{"formula": "Mn segregated to the Σ11 (113)[11̄0] symmetric tilt GB in face-centred cubic Cu", "case": "substitutional at Cu site, 4.72 solute atoms/nm²", "xc": "r2SCAN", "minimum Mn–Cu separation [angstrom]": 2.53, "Bader-analysis charge state of the manganese solute (negative = electrons gained) [e]": 0.72, "segregation-induced normal expansion of the grain boundary, relative to the undecorated boundary [angstrom]": 0.13, "magnetic moment at the Mn solute site [Bohr magnetons]": 3.99}